Q: What does optB88-vdW//r2SCAN+rVV10 give for an inhibitor layer of octylphosphonic acid (bound by OctPO3H2 → PC8H18O3* + ½ H2) on bare Cu(111) (1.48 nm² cell) (remark: r2SCAN+rVV10 missed its lab check on layers' densities and losses)?
A: The differential reaction energy per molecule between coverages of 4 and 4.7 nm⁻² is -1.82 eV, the differential reaction energy per molecule between coverages of 4.7 and 5.4 nm⁻² is -1.64 eV and the differential reaction energy per molecule between coverages of 5.4 and 6.1 nm⁻² is 1.26 eV.